First-principles data

r2SCAN run on Ti5In2C3 [R-3m] finished: calculated bandgap = 0.0 eV